Relaxed structures from a DFT study of Al on Si's site at the Si core of the 90° Shockley partial in SiC (F-43m)

They can include metastable forms and reference structures, such as a clean host or a free molecule. Learned potentials proposed many of the starting structures, and made any amorphous part.

Carriers that the clean core traps (288 C and 288 Si atoms, charge +2), relaxed in r2SCAN:
576
Lattice="15.0888 -15.1411 0.0158 16.9147 15.1411 -0.0209 0 0 12.3218" pbc="T T T"
C 15.712 -12.926 0.013
Si 17.455 -12.279 0.015
C 12.055 -10.417 0.012
C 17.395 -10.395 0.01
Si 13.835 -9.781 0.011
C 8.443 -7.885 0.018
C 13.823 -7.885 0.007
Si 15.607 -7.256 0.005
C 20.928 -5.378 0.004
Si 22.701 -4.783 0.02
Si 6.613 -4.694 0.013
C 22.754 -2.9 0.021
C 27.848 -2.918 0.006
C 6.56 -2.779 0.01
Si 2.882 -2.196 0.015
C 2.63 -0.306 0.036
Si 0.812 0.323 0.006
Si 6.039 0.413 0.035
C 27.269 2.156 0.005
Si 29.044 2.827 -0.005
C 18.15 4.735 -0.002
C 23.548 4.681 0.028
C 12.846 4.752 -0.002
Si 25.351 5.325 0.005
Si 14.625 5.375 -0.003
Si 19.951 5.356 0.003
C 9.34 7.24 -0.004
C 14.631 7.249 0.003
C 19.969 7.257 0.002
Si 11.104 7.854 0.016
Si 16.4 7.887 -0.002
Si 21.76 7.888 0.007
C 11.083 9.713 0.045
C 16.366 9.773 -0.005
C 21.742 9.799 -0.002
Si 12.829 10.355 0.004
Si 18.131 10.408 -0.007
C 18.04 12.3 -0.013
Si 14.473 12.906 -0.017
Si 23.544 2.754 0.064
Si 24.525 -2.323 0.168
C 25.058 -0.501 0.605
C 26.592 -0.495 1.316
Si 8.492 0.529 1.446
C 13.054 -12.937 1.548
C 20.029 -10.357 1.535
Si 16.503 -9.769 1.55
C 11.131 -7.891 1.549
C 16.491 -7.884 1.545
C 21.775 -7.876 1.538
Si 12.93 -7.261 1.548
Si 23.546 -7.288 1.548
Si 18.26 -7.247 1.544
C 12.966 -5.355 1.545
C 18.292 -5.367 1.541
Si 20.067 -4.75 1.543
Si 9.367 -4.69 1.519
Si 14.773 -4.736 1.542
C 20.149 -2.868 1.536
C 9.411 -2.758 1.472
C 14.875 -2.839 1.54
Si 11.301 -2.192 1.513
Si 16.697 -2.208 1.534
C 22.171 -0.382 1.486
C 11.603 -0.29 1.53
C 16.926 -0.32 1.519
Si 18.761 0.312 1.493
Si 30.175 0.311 1.512
Si 13.477 0.351 1.531
C 3.261 2.235 1.539
C 13.622 2.224 1.531
C 18.954 2.199 1.524
C 8.413 2.326 1.503
Si 20.794 2.804 1.53
Si 4.97 2.925 1.532
Si 10.19 2.93 1.547
Si 15.423 2.855 1.533
C 15.487 4.736 1.537
C 20.844 4.709 1.541
C 26.244 4.663 1.54
C 10.207 4.772 1.534
Si 6.69 5.416 1.513
Si 11.981 5.377 1.544
Si 17.274 5.37 1.537
C 17.29 7.259 1.539
C 22.667 7.251 1.55
Si 13.746 7.871 1.545
Si 19.073 7.891 1.54
C 13.714 9.746 1.547
C 19.047 9.79 1.536
Si 15.464 10.394 1.536
Si 20.826 10.43 1.537
C 15.375 12.279 1.524
Si 17.113 12.929 1.525
C 16.895 14.821 1.521
Si 14.813 -12.296 1.553
C 14.739 -10.407 1.55
Si 11.131 -9.81 1.553
Si 7.544 -7.242 1.56
C 23.543 -5.445 1.556
C 7.551 -5.303 1.551
Si 25.294 -4.836 1.623
C 3.84 -2.806 1.558
Si 21.926 -2.271 1.55
Si 26.968 -2.33 1.554
Si 5.624 -2.149 1.572
C 5.363 -0.25 1.615
Si 3.472 0.354 1.568
Si 26.269 2.723 1.552
Si 22.653 5.325 1.567
C 11.984 7.235 1.553
C 25.265 -2.995 1.713
C 24.383 2.106 1.655
Si 23.921 0.232 1.867
Si 8.588 -2.148 3.049
C 9.086 -0.297 2.975
C 29.283 -0.338 3.012
Si 21.34 0.269 3.015
Si 27.403 0.263 2.963
C 15.716 -12.927 3.092
Si 17.458 -12.281 3.1
C 12.051 -10.425 3.09
C 17.394 -10.4 3.09
Si 13.833 -9.785 3.089
Si 19.143 -9.751 3.087
C 8.442 -7.888 3.098
C 13.824 -7.889 3.086
C 19.131 -7.883 3.084
Si 15.607 -7.258 3.085
Si 20.893 -7.266 3.081
Si 10.237 -7.244 3.088
C 15.646 -5.367 3.081
C 20.904 -5.413 3.083
C 10.258 -5.313 3.077
Si 22.671 -4.843 3.089
Si 6.652 -4.654 3.099
Si 12.079 -4.714 3.083
Si 17.432 -4.736 3.08
C 22.677 -3.018 3.086
C 27.852 -2.904 3.101
C 12.152 -2.801 3.08
C 17.533 -2.848 3.074
C 6.652 -2.672 3.099
Si 2.872 -2.199 3.093
Si 14.014 -2.203 3.078
Si 19.326 -2.223 3.073
C 2.635 -0.305 3.091
C 14.241 -0.312 3.083
C 19.542 -0.335 3.05
Si 0.823 0.324 3.073
Si 16.089 0.327 3.067
Si 10.843 0.364 3.106
C 11.005 2.236 3.068
C 16.271 2.211 3.068
C 21.655 2.156 3.093
C 27.245 2.161 3.065
C 5.813 2.366 3.083
Si 18.083 2.842 3.067
Si 29.033 2.816 3.062
Si 12.786 2.863 3.08
Si 7.552 2.987 3.065
C 12.84 4.734 3.08
C 18.154 4.734 3.074
C 23.544 4.679 3.128
C 7.573 4.819 3.053
Si 25.351 5.321 3.087
Si 9.339 5.406 3.076
Si 14.618 5.366 3.08
Si 19.955 5.357 3.08
C 14.628 7.244 3.082
C 9.339 7.252 3.079
C 19.976 7.263 3.079
Si 11.108 7.85 3.1
Si 16.397 7.883 3.079
Si 21.771 7.899 3.086
C 11.093 9.699 3.127
C 16.363 9.77 3.076
C 21.764 9.828 3.078
Si 12.829 10.359 3.093
Si 18.127 10.406 3.074
C 18.033 12.297 3.065
Si 14.468 12.916 3.056
Si 5.997 0.524 3.226
Si 23.533 2.754 3.184
Si 24.359 -2.347 3.265
C 23.844 -0.514 3.73
Si 8.099 0.523 4.316
C 22.303 -0.502 4.401
C 26.736 -0.382 4.548
C 13.04 -12.94 4.624
Si 14.806 -12.301 4.631
C 14.735 -10.411 4.63
C 20.026 -10.356 4.638
Si 11.15 -9.788 4.631
Si 16.5 -9.773 4.63
C 11.141 -7.878 4.626
C 16.488 -7.887 4.626
C 21.776 -7.872 4.623
Si 12.935 -7.254 4.624
Si 18.257 -7.251 4.624
Si 23.547 -7.278 4.636
Si 7.543 -7.242 4.639
C 12.971 -5.353 4.617
C 18.287 -5.374 4.621
C 23.546 -5.427 4.642
C 7.55 -5.307 4.637
Si 20.061 -4.763 4.621
Si 9.365 -4.682 4.631
Si 14.775 -4.733 4.618
C 20.135 -2.891 4.616
C 3.814 -2.831 4.627
C 14.879 -2.84 4.611
C 9.403 -2.746 4.633
Si 21.908 -2.328 4.608
Si 26.963 -2.272 4.631
Si 5.578 -2.153 4.637
Si 11.292 -2.165 4.647
Si 16.695 -2.206 4.611
C 16.919 -0.319 4.603
Si 13.426 0.342 4.641
Si 18.736 0.316 4.592
Si 30.155 0.308 4.572
C 3.251 2.231 4.629
C 13.629 2.22 4.614
C 18.941 2.205 4.61
C 8.432 2.329 4.569
Si 15.421 2.85 4.612
Si 20.774 2.819 4.617
Si 26.34 2.803 4.637
Si 4.964 2.922 4.637
Si 10.19 2.915 4.611
C 15.489 4.734 4.617
C 20.836 4.719 4.625
C 26.279 4.708 4.623
C 10.212 4.771 4.609
Si 22.646 5.336 4.648
Si 6.689 5.417 4.606
Si 11.983 5.377 4.626
Si 17.274 5.366 4.616
C 11.987 7.237 4.636
C 17.289 7.255 4.618
C 22.664 7.256 4.631
Si 13.749 7.87 4.625
Si 19.07 7.885 4.619
C 13.719 9.742 4.626
C 19.04 9.78 4.614
Si 15.465 10.397 4.615
Si 20.816 10.418 4.617
C 15.375 12.286 4.602
Si 17.114 12.931 4.604
C 16.897 14.824 4.587
Si 25.303 -4.824 4.681
C 25.28 -2.974 4.738
C 5.175 -0.282 4.689
C 11.565 -0.274 4.682
Si 3.418 0.34 4.652
C 24.557 2.14 4.74
Si 24.99 0.258 4.953
C 7.815 -0.288 5.987
Si 21.513 0.26 6.043
Si 8.319 -2.151 6.107
Si 19.337 -2.219 6.147
C 14.291 -0.316 6.147
C 19.627 -0.337 6.094
C 29.367 -0.34 6.129
Si 16.092 0.325 6.141
Si 27.57 0.262 6.082
C 21.687 2.158 6.134
Si 7.577 2.948 6.121
C 7.575 4.797 6.134
Si 9.341 5.397 6.149
C 18.036 12.298 6.148
Si 14.475 12.907 6.144
C 15.709 -12.927 6.174
Si 17.452 -12.282 6.179
C 12.055 -10.418 6.173
C 17.393 -10.396 6.172
Si 13.835 -9.781 6.172
Si 19.141 -9.736 6.169
C 8.443 -7.885 6.179
C 13.824 -7.885 6.166
C 19.136 -7.865 6.165
Si 10.242 -7.25 6.167
Si 15.607 -7.255 6.166
Si 20.903 -7.246 6.164
C 15.644 -5.363 6.161
C 20.927 -5.377 6.165
C 10.274 -5.334 6.155
Si 22.701 -4.783 6.181
Si 6.6 -4.703 6.176
Si 12.091 -4.724 6.159
Si 17.432 -4.733 6.16
C 22.754 -2.899 6.181
C 27.849 -2.916 6.167
C 6.528 -2.807 6.173
C 12.194 -2.828 6.152
C 17.535 -2.843 6.153
Si 2.878 -2.198 6.177
Si 14.034 -2.202 6.153
C 2.627 -0.309 6.2
Si 0.814 0.322 6.169
Si 6.042 0.366 6.197
C 16.274 2.211 6.151
C 27.269 2.156 6.167
C 5.87 2.259 6.155
C 11.068 2.346 6.152
Si 18.079 2.844 6.15
Si 23.544 2.754 6.224
Si 29.044 2.826 6.156
Si 12.824 2.904 6.156
C 18.151 4.734 6.158
C 23.548 4.681 6.189
C 12.865 4.765 6.162
Si 25.351 5.325 6.166
Si 14.63 5.381 6.16
Si 19.95 5.354 6.164
C 9.34 7.245 6.156
C 14.637 7.256 6.164
C 19.966 7.253 6.162
Si 11.105 7.857 6.178
Si 16.402 7.889 6.159
Si 21.756 7.883 6.168
C 11.083 9.716 6.206
C 16.366 9.775 6.156
C 21.733 9.788 6.159
Si 12.83 10.357 6.165
Si 18.13 10.408 6.154
Si 24.525 -2.323 6.329
Si 10.91 0.503 6.29
C 25.058 -0.5 6.766
Si 8.812 0.513 7.337
C 26.593 -0.494 7.477
C 9.414 -2.734 7.615
C 22.169 -0.381 7.646
C 8.446 2.323 7.637
C 13.055 -12.937 7.71
Si 14.813 -12.296 7.715
C 14.738 -10.407 7.712
C 20.029 -10.365 7.697
Si 11.131 -9.81 7.714
Si 16.503 -9.77 7.711
C 11.131 -7.891 7.709
C 16.491 -7.883 7.706
C 21.775 -7.876 7.7
Si 12.93 -7.26 7.707
Si 23.545 -7.287 7.709
Si 7.545 -7.238 7.721
Si 18.259 -7.246 7.705
C 12.968 -5.357 7.703
C 18.291 -5.366 7.702
C 23.543 -5.443 7.718
C 7.553 -5.3 7.71
Si 9.369 -4.671 7.672
Si 14.774 -4.734 7.701
Si 20.067 -4.749 7.704
C 20.148 -2.866 7.696
C 3.831 -2.814 7.721
C 14.879 -2.839 7.698
Si 21.925 -2.271 7.711
Si 26.968 -2.329 7.715
Si 5.612 -2.151 7.735
Si 11.34 -2.161 7.676
Si 16.699 -2.205 7.692
C 11.763 -0.304 7.724
C 16.936 -0.318 7.675
Si 3.482 0.346 7.734
Si 13.507 0.33 7.699
Si 18.763 0.313 7.652
Si 30.178 0.311 7.675
C 3.261 2.23 7.701
C 13.646 2.219 7.694
C 18.957 2.2 7.684
Si 26.269 2.724 7.713
Si 20.795 2.805 7.691
Si 4.975 2.909 7.685
Si 15.428 2.854 7.694
Si 10.197 2.956 7.68
C 15.494 4.737 7.699
C 20.845 4.709 7.702
C 26.244 4.664 7.701
C 10.218 4.799 7.697
Si 22.654 5.326 7.728
Si 6.69 5.413 7.672
Si 11.99 5.388 7.7
Si 17.276 5.37 7.698
C 11.989 7.245 7.714
C 17.291 7.26 7.7
C 22.668 7.251 7.711
Si 13.75 7.877 7.705
Si 19.073 7.89 7.701
C 13.717 9.75 7.708
C 19.044 9.787 7.697
Si 15.466 10.396 7.697
Si 20.823 10.427 7.698
C 15.377 12.281 7.686
Si 17.115 12.93 7.687
C 16.899 14.821 7.686
Si 25.293 -4.835 7.784
C 5.344 -0.26 7.791
C 24.383 2.106 7.816
C 25.265 -2.994 7.874
Si 23.92 0.232 8.028
C 9.107 -0.277 9.066
Si 27.404 0.263 9.124
Si 13.833 -9.785 9.25
Si 19.145 -9.753 9.244
C 13.824 -7.889 9.247
C 19.131 -7.884 9.244
Si 15.607 -7.257 9.245
Si 20.893 -7.267 9.241
Si 10.237 -7.241 9.245
C 15.645 -5.365 9.242
C 20.903 -5.413 9.244
C 10.26 -5.308 9.232
Si 12.085 -4.718 9.24
Si 17.432 -4.734 9.241
C 22.676 -3.018 9.247
C 12.17 -2.815 9.242
C 17.533 -2.846 9.236
Si 14.031 -2.201 9.239
Si 19.326 -2.221 9.234
Si 8.602 -2.113 9.187
C 14.308 -0.314 9.247
C 19.543 -0.333 9.212
C 29.283 -0.337 9.174
Si 0.829 0.324 9.24
Si 16.118 0.326 9.233
Si 21.34 0.27 9.176
Si 10.878 0.352 9.206
C 11.014 2.237 9.212
C 16.282 2.212 9.233
C 27.244 2.162 9.226
C 5.825 2.349 9.237
Si 18.089 2.844 9.229
Si 29.033 2.816 9.223
Si 12.791 2.863 9.222
Si 7.569 2.965 9.175
C 12.845 4.736 9.238
C 18.157 4.736 9.236
C 7.577 4.81 9.206
Si 25.352 5.323 9.248
Si 9.339 5.41 9.229
Si 14.62 5.368 9.237
Si 19.957 5.358 9.241
C 14.63 7.245 9.243
C 9.338 7.256 9.242
C 19.978 7.265 9.24
Si 16.399 7.885 9.239
Si 21.773 7.902 9.246
C 16.364 9.771 9.237
C 21.767 9.83 9.238
Si 18.128 10.407 9.235
C 18.035 12.297 9.229
Si 14.469 12.916 9.217
C 15.718 -12.927 9.255
Si 17.462 -12.283 9.258
C 12.051 -10.425 9.251
C 17.395 -10.401 9.252
C 8.443 -7.886 9.258
Si 22.67 -4.843 9.251
Si 6.656 -4.646 9.255
C 27.852 -2.903 9.262
C 6.657 -2.67 9.257
Si 2.875 -2.2 9.255
C 2.646 -0.307 9.264
C 21.656 2.157 9.255
Si 23.533 2.755 9.346
C 23.545 4.68 9.289
Si 11.108 7.852 9.259
C 11.093 9.701 9.288
Si 12.83 10.36 9.253
Si 24.358 -2.347 9.426
Si 6.03 0.504 9.379
C 23.844 -0.513 9.891
Si 8.138 0.535 10.408
C 22.303 -0.501 10.563
C 26.736 -0.382 10.708
Si 30.155 0.308 10.733
C 8.43 2.336 10.714
Si 10.178 2.916 10.728
C 16.896 14.823 10.749
C 13.04 -12.94 10.785
Si 14.807 -12.301 10.792
C 14.735 -10.41 10.792
C 20.03 -10.358 10.794
Si 11.149 -9.787 10.792
Si 16.5 -9.772 10.79
C 11.141 -7.877 10.785
C 16.488 -7.886 10.787
C 21.778 -7.876 10.783
Si 12.935 -7.255 10.785
Si 18.257 -7.251 10.783
Si 23.547 -7.278 10.797
Si 7.545 -7.24 10.799
C 12.972 -5.355 10.78
C 18.286 -5.373 10.782
C 23.545 -5.428 10.804
C 7.555 -5.301 10.796
Si 20.061 -4.763 10.782
Si 25.303 -4.824 10.842
Si 9.37 -4.681 10.784
Si 14.776 -4.735 10.781
C 20.135 -2.891 10.778
C 3.825 -2.826 10.79
C 14.882 -2.841 10.779
C 9.417 -2.742 10.781
Si 21.908 -2.327 10.769
Si 26.962 -2.273 10.792
Si 5.596 -2.155 10.795
Si 11.306 -2.191 10.791
Si 16.7 -2.206 10.777
C 11.607 -0.296 10.787
C 16.932 -0.318 10.776
Si 3.435 0.343 10.821
Si 13.489 0.345 10.771
Si 18.743 0.317 10.76
C 3.26 2.231 10.79
C 13.627 2.222 10.773
C 18.944 2.206 10.774
Si 20.776 2.82 10.779
Si 26.34 2.804 10.798
Si 4.972 2.924 10.778
Si 15.428 2.854 10.77
C 15.489 4.735 10.778
C 20.838 4.721 10.787
C 26.279 4.709 10.783
C 10.213 4.768 10.765
Si 22.647 5.338 10.81
Si 6.694 5.411 10.756
Si 11.981 5.377 10.775
Si 17.276 5.368 10.777
C 11.986 7.235 10.796
C 17.29 7.257 10.779
C 22.665 7.259 10.792
Si 13.748 7.869 10.784
Si 19.073 7.888 10.78
C 13.719 9.741 10.787
C 19.043 9.783 10.775
Si 15.465 10.396 10.776
Si 20.822 10.422 10.776
C 15.375 12.286 10.764
Si 17.115 12.931 10.765
C 25.28 -2.974 10.899
C 5.219 -0.282 10.866
C 24.557 2.14 10.901
Si 24.989 0.258 11.113
C 8.053 -0.262 12.197
Si 21.514 0.26 12.206
Si 27.569 0.262 12.242
Si 19.142 -9.734 12.326
C 19.136 -7.866 12.324
Si 10.242 -7.252 12.327
Si 20.904 -7.247 12.323
C 15.644 -5.364 12.324
C 10.273 -5.334 12.315
Si 12.091 -4.73 12.321
Si 17.433 -4.734 12.322
C 12.189 -2.827 12.317
C 17.537 -2.844 12.318
Si 8.375 -2.168 12.279
Si 14.033 -2.21 12.318
Si 19.338 -2.22 12.31
C 14.273 -0.316 12.317
C 19.63 -0.338 12.26
C 29.364 -0.341 12.288
Si 16.095 0.325 12.309
Si 11.087 0.503 12.309
C 16.268 2.211 12.314
C 21.688 2.158 12.296
C 5.872 2.276 12.316
C 11.012 2.303 12.303
Si 18.08 2.845 12.312
Si 12.819 2.898 12.31
Si 7.578 2.955 12.26
C 7.578 4.795 12.296
Si 9.342 5.392 12.305
